| Formula | Symmetry | Case | Method | Remark | Result |
|---|---|---|---|---|---|
| melt-quenched amorphous InGaZnO4 (quench rate 270 K/ps) | - | O atom (bonded to 2 In and 1 Zn at 1.96 to 2.13 Å), defect-free, quenched sample 6 | DFT-r2SCAN | such values missed their lab check; a learned potential made the glass | C_Q (e²qQ/h) of ¹⁷O 5.64 MHz; electric field gradient asymmetry parameter 0.87 |
| intermetallic CuAl2 | I4/mcm, No. 140 | substitutional chromium impurity at the aluminum site (Cr_Al) | RPBE | not checked against measurements | formation energy relative to the most stable Cr site in the extreme Cu-rich limit, where a native defect has zero formation energy 0.00 eV; formation energy relative to the most stable Cr site in the extreme Al-rich limit, where a native defect has zero formation energy 0.54 eV; formation energy above that of the most favorable Cr site, for chemical potentials at the middle of their allowed range 0.00 eV |
| decomposition of adsorbed cyclo[C(CH2CH3)(SiCl2)CHCHCHCH] to surface-bound ethylcyclopentadienyl and SiCl2 on the ruthenium/silicon-terminated (110) face of CsCl-structured RuSi | - | - | optB88-vdW//rev-vdW-DF2 | not checked against measurements | ΔE_rxn (species adsorbed separately) 0.02 eV |
| reaction Ru(chd)(CO)3* + O* → Ru(cyclo[CH2CHCHCHCHCH])(CO)3* + OH* on Ru(10-11) | - | chd: 1,3-cyclohexadiene | RPBE//rev-vdW-DF2 | this method puts whole depositions too far uphill | ΔE_rxn (species adsorbed separately) 0.24 eV |
| a-SiO2 with 4.1 OH/nm² | - | etch step (*O)3Si(OH) + HF(g) + MeOH(g) → (*O)3SiF + CH3OH(g) + H2O(g) (HF replacing OH, with MeOH as the proton's relay), at a site where one Si atom starts bonded to O at 1.59, O at 1.61, O at 1.64, O at 1.65 Å, 1.45 nm² cell | transition-state theory on rev-vdW-DF2//r²SCAN+rVV10 | r2SCAN+rVV10 missed its lab check on barriers; one patch of a glass that a learned potential made; one site of one small amorphous model; the products lie above the transition state; the surface is metastable, as it has a lower form | log10 k_ads→TS (s⁻¹) at 25 °C, adsorbed state as reactant -4.4; log10 k_ads→TS (s⁻¹) at 250 °C, adsorbed state as reactant 2.6; log10 k_ads→TS (s⁻¹) at 600 °C, adsorbed state as reactant 6.3 |
| SiO2 film on (1-100)-oriented 4H-SiC | - | Si atom (bonded to 4 C at 1.79 to 1.94 Å; 1.8 Å from the defect's centre; 1.1 Å into the 4H-SiC from the interface) at a C dangling bond (backed by three Si) (charge -1; 1.2 Å into the 4H-SiC from the interface) in a stack | DFT-HSE06 | one small model of the interface | q_Si (IAO, ground state) 1.06 e |
| single Pd adatom on a freestanding 1T-HfS2 monolayer | - | - | DFT-HSE06 | such sites, shapes and spins missed their lab check | vertical height of Pd above the outermost atomic layer of the monolayer, charge state +1 1.25 Å; Bader net charge on palladium in charge state +1 0.38 e; total magnetic moment (spin only) in charge state 0 0.0 μB; nearest-neighbor distance of the Pd atom (to S) in the 0 charge state 2.36 Å; vertical height of Pd above the outermost atomic layer of the monolayer, charge state 0 0.69 Å; Bader net charge on palladium in charge state 0 -0.02 e |
| the gas-phase reaction Rh(acac)(chd) → Rh(acac) + chd | - | acac: acetylacetonato, chd: 1,3-cyclohexadiene | a collision-limit estimate on ωB97M(2)//PBE0-D3(BJ) | not checked against measurements; a ground state's spin is unsure | upper-limit estimate of log10(k_∞ / s⁻¹) at T = 200 °C -17.6; upper-limit estimate of log10(k_∞ / s⁻¹) at T = 300 °C -11.0; upper-limit estimate of log10(k_∞ / s⁻¹) at T = 400 °C -6.4 |
| all-amorphous HfO2-on-InGaZnO4 stack | - | In atom (bonded to 5 O at 2.19 to 2.35 Å and 1 Ga at 2.96 Å; 1.9 Å from the defect's centre; 4.7 Å into the amorphous InGaZnO4 from the interface) at an O vacancy (charge 0; 6.5 Å into the amorphous InGaZnO4 from the interface) in a stack | r²SCAN ΔSCF on HSE06 geometries | atoms' shifts narrowly missed their lab check; one small model of the interface | change in the same atom's In 3d binding energy on introducing the defect 0.07 eV |
| the reaction cyclo[C(CHC)CCHCHCH]* → cyclo[CCCHCHCH]* + CHC* on Al-terminated RuAl(100) | - | - | RPBE//rev-vdW-DF2 | not checked against measurements | ΔE_rxn (species adsorbed separately) 0.11 eV |
| an isolated pair of neutral N and I atoms | - | lowest electronic state found, head-on collision, by centre-of-mass energy | scalar-relativistic r²SCAN | not checked against measurements | r_min at 1000 eV 0.4581 Å; r_min at 3000 eV 0.2922 Å |
| isolated F⁰–Sc⁰ atom pair | - | lowest electronic state found, relative to the separate atoms | scalar-relativistic MP2 | not checked against measurements | E_int at R = 0.9 Å 47.74 eV; E_int at R = 1 Å 28.15 eV; E_int at R = 1.1 Å 15.48 eV; E_int at R = 1.2 Å 6.876 eV; E_int at R = 1.3 Å 1.123 eV; E_int at R = 1.4 Å -2.534 eV |
| dissociation step *CHCN → *CH + *CN on the (110) facet of W | - | - | r²SCAN+rVV10//rev-vdW-DF2 | not checked against measurements | ΔE_rxn (species adsorbed separately) -1.48 eV |
| wurtzite AlN with 12.5% In and 12.5% La on the cation sublattice | - | stress-free, one quasi-random Al36In6La6N48 cell | DFT-r2SCAN | - | static dielectric constant in the c-plane, strain-clamped 10.96; static dielectric constant parallel to c at constant strain, ε_∥^S 13.23 |
| TaBr5 on hydroxylated α-Al2O3(0001) with 15.3 bridging OH per nm² | - | coverage 0.73 per nm², intact | r²SCAN+rVV10 | at best metastable, as a reacted form is lower in r2SCAN+rVV10; a bond of the surface opens | net Bader charge of the adsorbate -0.18 e; adsorption-induced vacuum level shift 1.90 eV |
| a-TiO2 (4.1 OH/nm²) | - | reaction O-H* + Ru(EtCp)2 → O-Ru(EtCp)* + EtCpH (Ru(EtCp)2 = bis(ethylcyclopentadienyl)ruthenium) at a full inhibitor layer of butanethiol (bound by BuSH + OH* → C4H9S* + H2O; 2.7 per nm²), 1.46 nm² cell | optB88-vdW//r²SCAN+rVV10 | not checked against measurements; an unconfirmed saddle; one patch of a glass that a learned potential made | TS energy relative to separated reactants 1.14 eV; barrier height measured from the adsorbed state 2.28 eV; change in transition-state energy on inhibition, inhibited minus uninhibited, most favourable site on each surface 1.11 eV |
| intermetallic Zr5CuBi3 | P6_3/mcm, No. 193 | r2SCAN structure | DFT-HSE06 | - | average Fermi velocity 4.57 ×10⁵ m/s |
| the Σ83 (119)[1-10] symmetric tilt grain boundary in fluorite NiSi2 | - | - | LAK + Landauer transport | the same calculation in r2SCAN missed its lab check on pure metals' clean boundaries | specific resistance 4.74 fΩ m²; R̄ 70.3 %; Landauer conductance per unit area 0.1483 ×10¹⁵ S/m² |
| adlayer of Cp on Si-terminated HfSi(210) (axes b < c < a) | - | 2.14 nm² cell | optB88-vdW//rev-vdW-DF2 | not checked against measurements | E_f per adsorbate at 0.5 nm⁻² (average, referenced to CH4(g) and H2(g)) 4.35 eV; E_f per adsorbate at 0.9 nm⁻² (average, referenced to CH4(g) and H2(g)) 4.34 eV; E_f per adsorbate at 1.4 nm⁻² (average, referenced to CH4(g) and H2(g)) 4.34 eV; E_f per adsorbate at 1.9 nm⁻² (average, referenced to CH4(g) and H2(g)) 4.35 eV; E_f per adsorbate at 2.3 nm⁻² (average, referenced to CH4(g) and H2(g)) 4.42 eV; E_f per adsorbate at 2.8 nm⁻² (average, referenced to CH4(g) and H2(g)) 4.47 eV |
| gaseous GaCl3(PH3) | - | name: trichloro(phosphine)gallium | ωB97M-V//ωB97X-D3(BJ) | - | weight of Ga-centered 4s orbitals in the fragmented anion's excess-electron orbital 36 %; weight of Cl-centered 3p orbitals in the fragmented anion's excess-electron orbital 34 %; weight of Ga-centered 4p orbitals in the fragmented anion's excess-electron orbital 23 %; fraction of the fragmented anion's excess-electron orbital lying outside the occupied free-atom shells 6 %; spatial extent (rms radius) of the excess-electron orbital in the fragmented anion 2.0 Å |
| P21/c HfO2 with 12.5% of the cations replaced by Ti | - | stress-free, one quasi-random Hf28Ti4O64 cell | r²SCAN+rVV10 | not checked against measurements | isotropic aggregate bulk modulus, (K_V + K_R)/2 187 GPa; polycrystalline shear modulus in the Hill approximation 101 GPa |
| the aqueous cleavage of the Si-N bond of Si(NH2)2F-N(SiH3)2 (a cluster model of silicon nitride) by water (helped by H3PO4) | - | 3 further explicit waters, etchant at 1 mol/L, an alternative to the lowest path found, associative path | ωB97M-V/C-PCM//B3LYP-D4 | this method missed its lab check; ωB97M-V's Si-N barriers are far below those from measured etch rates | Gibbs energy of activation at 25 °C taken as the largest increase from the reactants or any preceding minimum 47.1 kJ/mol |
| intermetallic Al3Ti | I4/mmm, No. 139 | substitutional cobalt impurity at the aluminum site (Co_Al), the 2b Al site, D022 structure | r²SCAN + defect scattering theory | not checked against measurements; the functionals differ widely | isotropic average of the dilute-limit defect resistivity per at.% 11.7 μΩ cm per at.%; dilute-limit defect resistivity per at.% for current along a 9.53 μΩ cm per at.%; out-of-plane (c-axis) residual resistivity per at.%, dilute limit 16.1 μΩ cm per at.% |
| TiN | Fm-3m | in uniaxial strain normal to (110), lateral lattice held | RPBE | - | true stress σ at a tensile strain of 1.2% 5.74 GPa; true stress σ at a tensile strain of 3% 13.4 GPa; true stress σ at a tensile strain of 6% 24.1 GPa |
| gaseous GaH2Br | - | name: bromodihydridogallium | r²SCAN-D4//ωB97X-D3(BJ) | not checked against measurements | adiabatic ionization potential 10.14 eV; vertical electron affinity (VEA) 0.44 eV; adiabatic EA 0.93 eV; anion vertical detachment energy 1.87 eV |
| KCu4S3 | P4/mmm | r2SCAN structure | DFT-r2SCAN | - | average Fermi velocity 2.89 ×10⁵ m/s |
| gas-phase ion-pair formation e⁻ + GaCl(OiPr) → GaCl⁻ + OiPr⁺ (rearranged) + e⁻ | - | - | CCSD(T)//ωB97X-D3(BJ) | not checked against measurements | 0 K thermochemical limit for the reaction 7.09 eV |
| Cl-decorated Σ5 (210)[001] symmetric tilt GB in face-centred cubic Cu | - | 1.17 solute atoms per nm² | DFT-r2SCAN | this method missed its lab check | minimum segregation energy over all sites, relative to the most stable bulk Cu site (negative if bound) -1.20 eV |
| gaseous InCl2(NEt2) | - | name: dichloro(diethylamido)indium | PBE0-D3(BJ)//ωB97X-D3(BJ) | not checked against measurements; the ion is at best metastable | adiabatic ionization potential 7.60 eV |
| Si-I | - | carbon interstitial defect paired with a substitutional carbon dopant (C_i–C_Si), charge 0, spin 1, about D2d symmetry, nucleus: Si with 1 C at 1.90 Å and 3 Si at 2.35 to 2.43 Å, 1.9 Å from the atom with the most spin, mean of 4 alike | DD-PBE0 on HSE06 geometries | the isotropic part lacks core polarization | ²⁹Si isotropic hyperfine coupling constant -43.0 MHz; anisotropic ²⁹Si hyperfine constant b (A∥ = a + 2b) -2.98 MHz |
| N on O's site in amorphous In-Zn oxide (In:Zn = 1:1) | - | at an O site originally bonded to Zn at 1.93 Å, In at 2.11 Å, In at 2.13 Å, In at 2.62 Å, Fermi level at the conduction band minimum, against ½N2 and ½O2 | HISS | a learned potential made the glass; not checked against measurements, and a related check on crystals missed; a single hole may be bound too weakly; one site in one model | energy required to form the defect in charge state 0 4.72 eV |
| Pt2Mo-type VNi2 | - | - | DFT-r2SCAN | not checked against measurements | contribution of open sheets to the total Fermi surface area 100 % |